Computed values

Q: What does r2SCAN give for Ti<sub>2</sub>Mo<sub>2</sub>N<sub>3</sub> (I4/mmm, tetragonal)?
A: The calculated band gap is 0.00 eV.

Q: What does r²SCAN+rVV10 give for ZnCoS<sub>2</sub> (Pmc2<sub>1</sub>, orthorhombic) (remark: without scattering by spins)?
A: The r2SCAN phonon thermal conductivity in the a direction at 300 K from Boltzmann transport theory is 35.38 W/m·K, the κ<sub>lat</sub>,b (300 K, BTE, r2SCAN) is 32.31 W/m·K, the κ<sub>L</sub> along c at 300 K (r2SCAN-BTE) is 31.60 W/m·K, the κ<sub>L</sub> (avg., isotopically pure, 300 K, r2SCAN-BTE) is 35.35 W/m·K and the largest principal value of the r2SCAN BTE lattice thermal conductivity tensor at 300 K is 35.38 W/m·K.